Computed values

Calculations on Pd₂NiSi₆ (I4/mmm) with PET-OMat-S (machine-learned potential) (remark: without LO-TO splitting) yield a highest optical phonon frequency at Γ of 347 cm-1.

Calculations on CuCd₂GaS₄ (I4̄2m) with r2SCAN meta-GGA yield an elastic tensor component C13 of 61.48 GPa, an elastic tensor component C33 of 96.71 GPa, an elastic tensor component C44 of 32.21 GPa, a Hill-averaged Poisson ratio of 0.345, a polycrystalline longitudinal sound velocity of 4.708 km s⁻¹ and a shear sound speed (polycrystalline) of 2.290 km s⁻¹.

With GW (G0W0 from LDA), we obtain for RbSr₂AsI₂ (P6̄m2) a calculated minimum direct band gap of 1.349 eV.

Calculations on ScGe₂SbTe₅ (P3m1) (under biaxial strain of -2% in the (0001) plane) with rev-vdW-DF2 yield a (0001) out-of-plane strain of 1.585 %.

With DFT (PBEsol), we obtain for PtNi₃GeSi₃ (Pm) (-1.5% axial strain in the [100] direction) an electronic density of states near the Fermi level (within about 0.2 eV) of 0.302 states/eV per atom and a longitudinal stress in uniaxial tension (+) or compression (−) of -2.929 GPa.

Calculations on LiZnPS4 (I-4) (at 1 GPa) with r2SCAN meta-GGA yield a calculated minimum direct band gap of 3.477 eV.

Calculations on Li4Mn4PAs3 (Amm2) with MACE-MPA-0 (machine-learned potential) yield an incompressibility of 69 GPa.

Calculations on a 2D form of SnSSe (strained +4.8% along both in-plane axes) with PBE+D3(BJ) yield a softest optical mode frequency at q = 0 (negative if unstable) of 126.8 cm-1.

Calculations on TiFe₃Ge₈ (C222) with DFT-LDA yield a ΔE_f of -0.18 eV atom⁻¹.

With DFT (PBE), we obtain for beta-Si₃N₄ (relaxed from P63) a calculated E_gap of 4.34 eV. Measurements on Si3N4 (amorphous) find a band gap of 5.0 eV (approximate value).

Calculations on Zr2CN (R-3m) (+0.75% biaxial strain in the (0001) plane) with DFT (PBE) yield an electronic density of states near the Fermi level (within about 0.2 eV) of 0.254 states/eV per atom and a mean Fermi velocity ⟨v_F⟩ of 8.106 10⁵ m/s.

Calculations on BaCd₂S₃ (Cmmm) with DFT (PBE) yield an electronic density of states near the Fermi level (within about 0.2 eV) of 0.087 states/eV per atom.

With DFT (PBE), we obtain for eldfellite (NaFeS₂O₈) (remark: doubtful) a m_e* of 2.73 m0.

With PBE+U, we obtain for Mg₃NiSi₂O₈ (Pmc2₁) a magnetic moment of 0.14 Bohr magnetons per atom.

With r2SCAN meta-GGA, we obtain for In2Ga3Al3N8 (Pm) a shortest center-to-vertex distance in the Al coordination polyhedron of 1.870 angstrom and a longest Al–neighbour distance in the first coordination sphere of 1.942 angstrom.

Calculations on Zr₅TaC₄ (P3m1) with r2SCAN meta-GGA yield an electronic density of states near the Fermi level (within about 0.2 eV) of 0.500 states/eV per atom.

With PBE+D3(BJ), we obtain for HfTiSn₃S₅Se₅ (P3m1) (under biaxial strain of -2.25% in the (0001) plane, other dimensions fixed) a mean nearest-neighbour distance of 2.579 angstrom, a shortest center-to-vertex distance in the Se coordination polyhedron of 2.657 angstrom and a longest Se–neighbour distance in the first coordination sphere of 2.671 angstrom.

Calculations on ordered AlP₀.₆Sb₀.₄ (R3m) with DFT (PBE) yield a volume of 24.3 Å³ per atom.

With rev-vdW-DF2, we obtain for B₄N₃As (P6̄m2) a volume of 11.4 Å³ per atom.

With DFT (PBEsol), we obtain for face-centered cubic Mo an electronic density of states near the Fermi level (within about 0.2 eV) of 1.273 states/eV per atom and a mean Fermi velocity ⟨v_F⟩ of 5.466 10⁵ m/s.

With PBE+D3(BJ), we obtain for HfZrS4 (P-3m1) (on the lattice of HfTiS4) (remark: doubtful) an ε(0) of 38.8.

Calculations on HfSnO₄ (Cmmm) (-1% axial strain in the [001] direction) with PBE0@PBE yield a calculated E_gap of 4.70 eV.

With PET-MAD-S 1.6+D3(BJ) (machine-learned potential), we obtain for PtS₂ (P3̄m1) (under biaxial strain of +1% in the (0001) plane) (remark: doubtful: it relaxed to a cell whose proportions differ from the given one's by over 8%) a softest optical mode frequency at q = 0 (negative if unstable) of 302.7 cm-1.

With DFT (PBEsol), we obtain for 2H-Si₀.₅Ge₀.₅ an energy difference ΔE with respect to the P6̄m2 phase of 4.86 meV per atom.